AuSn3Sb (#14) by MS-B86bl (remark: doubtful: it includes the strain energy of another functional's geometry) => formation energy 0.0 eV/atom